r2SCAN+rVV10 run on an NbOI2-type monolayer of NbOClI (Cl and I on alternate bridges, with the metals paired across Cl), in a form with no polar shift, on its own relaxed lattice (remark: not checked against measurements) finished: energy relative to the polar form = 9.51 meV per 8-atom cell
GGA-PBEsol run on single layer of NbOI2-type TiOF2, in a form with no polar shift, on its own relaxed lattice (remark: not checked against measurements; the polar form is unstable) finished: energy relative to the polar form = 112.48 meV per 8-atom cell
r2SCAN meta-GGA run on an NbOI2-type monolayer of NbOI2, at +4% strain along the halogen-bridged axis with the other axis held, in a form with no polar shift, on the polar form's lattice (remark: not checked against measurements) finished: energy relative to the polar form = 41.50 meV per 8-atom cell